Calculated properties

Q: What does GGA-PBEsol give for NbMo2CrN4 in P3m1?
A: The V/N is 9.5 Å^3/atom.

Q: What does PET-OMat-S (machine-learned potential) give for Y$_2$Co$_2$CAl$_2$ in C2/m, No. 12?
A: The V/N is 16.8 Å^3/atom.

Q: What does GGA-PBEsol give for VSn4 in I-42m (+1% uniaxial strain along [100])?
A: The V/N is 23.7 Å^3/atom.

Q: What does MACE-MPA-0 (machine-learned potential) give for HfNbCoGe2 in C2/m (+2% biaxial strain in the (001) plane)?
A: The V/N is 16.1 Å^3/atom.

Task: estimate the revTPSS result for Ag$_3$CuBr$_8$ in R$\bar{3}$m, No. 166 (at 4 GPa).
Answer: V/N 23.4 Å^3/atom

Task: estimate the r²SCAN+D3(BJ) result for In$_4$PbGe$_3$Te$_4$ in Pm, No. 6.
Answer: V/N 32.8 Å^3/atom

Task: estimate the GGA-PBEsol result for TaPt$_2$Pd in Pmmn, No. 59 (-0.8% biaxial strain in the (001) plane).
Answer: V/N 15.1 Å^3/atom

Q: What does LDA give for Pb$_2$CaNAs in P4/mmm, No. 123?
A: The V/N is 22.4 Å^3/atom.